First-principles data

formula & symmetry & case & functional & result \\
\hline
Y$_{2}$Ga$_{3}$Al$_{2}$N$_{7}$ & R3m, rhombohedral & - & PET-OMAD-S+D3(BJ) (machine-learned potential) & wavenumber of the lowest-lying optical phonon at the Brillouin zone centre (negative if imaginary) 64.29 cm-1 \\
Li2TaNbO6 & R-3 & -1.5% uniaxial strain along [11-20] & PBEsol & calculated E$_{gap}$ 2.83 eV \\
VNbSe$_{4}$ & P-6m2, hexagonal & - & rev-vdW-DF2 & volume 20.5 Å^3/atom \\
SrPbTi$_{2}$O$_{6}$ & P4/mmm, tetragonal & on the lattice of SrPbSn2O6 & PBE & calculated direct gap E$_{g}$,dir 1.719 eV \\
CrTi$_{2}$HfN$_{4}$ & Pmmm, orthorhombic & -2% biaxial strain in the (001) plane & rVV10 & mean density of states in a window of roughly ±0.2 eV centred on E$_{F}$ 0.376 states/eV per atom; near-E$_{F}$ spin polarization -8.07 %; largest single-site spin moment (m$_{max}$) 1.873 μB \\
Al$_{2}$CTe & R3m, rhombohedral & -3% uniaxial strain along [1-100] & SevenNet-l3i5 (machine-learned potential) & volume 18.3 Å^3/atom \\
RuCo$_{2}$Si$_{6}$ & P-3m1, trigonal & +3% uniaxial strain along [0001] & MACE-MPA-0 (machine-learned potential) & volume 13.8 Å^3/atom \\
CdZn$_{4}$S$_{5}$ & P3m1, trigonal & +2% biaxial strain in the (0001) plane & PBEsol & volume 20.8 Å^3/atom \\
IrNi3GeSi3 & Pm & - & SevenNet-l3i5 (machine-learned potential) & volume 13.2 Å^3/atom \\
Bi$_{2}$ScAlO$_{6}$ & P4/mmm, tetragonal & - & PBE0 & calculated direct gap E$_{g}$,dir 2.813 eV \\
AlB$_{5}$N$_{6}$ & R32, rhombohedral & -1.6% uniaxial strain along [11-20] & PBE+D3(BJ) & electron effective mass 1.48 m0 \\
SiCu3 & Pm-3m & on the lattice of PtCu3 & PBE & mean density of states in a window of roughly ±0.2 eV centred on E$_{F}$ 0.326 states/eV per atom \\